Computed values

At the PBE0-D4//rev-vdW-DF2 level, the sublimation 1/2 In2(C4H7O3)2(Me)4(s) → InC6H13O3(g) (C4H7O3 has SMILES COC(=O)C(C)[O-]) (molecular crystal, space group P21) (remark: the same calculation in rev-vdW-DF2 missed its lab check on differences between like compounds) shows a static sublimation energy (no vibrations) of 136.8 kJ/mol and a sublimation enthalpy at 298 K of 129.9 kJ/mol.
At the rev-vdW-DF2 level, solid Cr(C13H16)(CO)3 (C13H16 has SMILES C1=CC(Cc2ccccc2)CCC1) (molecular crystal, space group P21/c, Z = 4 in the primitive cell) (remark: this method missed its lab check on differences between like compounds; this functional's sublimation energies depend on the pseudopotentials) shows a static sublimation energy (no vibrations) of 135.4 kJ/mol, a sublimation enthalpy at 298 K (estimated as the static energy minus 2RT) of 130.5 kJ/mol, an energy to separate the crystal into unrelaxed molecules of 138.5 kJ/mol and an energy change of a free molecule on relaxing from its shape in the crystal of -3.0 kJ/mol.